Simulation summary

rhombohedral La2MgNi9 (R3m, #160), (01-18) surface plane
functional: DFT (r2SCAN)
E_surf: 1.6 J/m²

kermesite (Sb2OS2) (P-1), (30-2) surface
functional: r²SCAN+rVV10
E_surf: 0.3 J/m²

cubic ordered Ga0.75Al0.25P (P-43m, #215), (110) surface plane
functional: DFT (r2SCAN)
E_surf: 0.9 J/m²

monoclinic Th5Rh2 (C2/c, #15), (11-1) surface plane
functional: DFT (r2SCAN)
E_surf: 1.2 J/m²

tetragonal LiCuIn2Te4 (I-4, #82), (110) surface plane
functional: DFT (r2SCAN)
E_surf: 0.3 J/m²

DyNiBi (F-43m), (100) surface, no spin
functional: DFT (r2SCAN)
E_surf: 1.2 J/m²

Mg2Co5B4 (Pbam), (130) surface
functional: DFT (r2SCAN)
E_surf: 2.0 J/m²

orthorhombic Al4As2O9 (Pbam, #55), (010) surface plane
functional: DFT (r2SCAN)
E_surf: 0.7 J/m²

monoclinic ordered Mg0.8Zn0.2Se (P2_1, #4), (102) surface plane
functional: DFT (r2SCAN)
E_surf: 0.5 J/m²

monoclinic calcium gallate (P2_1/m, #11), (20-3) surface plane
functional: DFT (r2SCAN)
E_surf: 1.1 J/m²

Li2SnSe3 (Cc), (110) surface
functional: DFT (r2SCAN)
E_surf: 0.3 J/m²

tetragonal AgCuZnGeTe4 (I-4, #82), (211) surface plane
functional: r²SCAN+rVV10
E_surf: 0.5 J/m²

orthorhombic K2InSb (Pbcm, #57), (021) surface plane
functional: DFT (r2SCAN)
E_surf: 0.3 J/m²

orthorhombic Ca2GaN (Cmcm, #63), (001) surface plane
functional: DFT (r2SCAN)
E_surf: 0.8 J/m²

orthorhombic YCu4Si2 (Cmmm, #65), (041) surface plane
functional: DFT (r2SCAN)
E_surf: 1.4 J/m²

orthorhombic dysprosium aluminate (Pnma, #62), (001) surface plane
functional: DFT (r2SCAN)
E_surf: 1.9 J/m²

monoclinic Y4Ga2O9 (P2_1/c, #14), (001) surface plane
functional: r²SCAN+rVV10
remark: perhaps lowered by a distortion
E_surf: 1.5 J/m²

RaSrZr2O6 (P4/mmm), (100) surface
functional: DFT (r2SCAN)
E_surf: 1.1 J/m²

Sc2Zr2Co2In5 (Pbam), (100) surface
functional: DFT (r2SCAN)
E_surf: 0.8 J/m²

CaSb2Te4 (R-3m), (0001) surface
functional: DFT (r2SCAN)
E_surf: 0.0 J/m²

Y5Ga2O2 (Imma), (141) surface
functional: DFT (r2SCAN)
E_surf: 1.1 J/m²

NaPb4S5 (I4/m), (001) surface
functional: r²SCAN+rVV10
E_surf: 0.4 J/m²

rhombohedral CaY3In4 (R-3m, #166), (10-10) surface plane
functional: r²SCAN+rVV10
E_surf: 1.1 J/m²

monoclinic Zr5TaC6 (C2/m, #12), (131) surface plane
functional: DFT (r2SCAN)
E_surf: 1.6 J/m²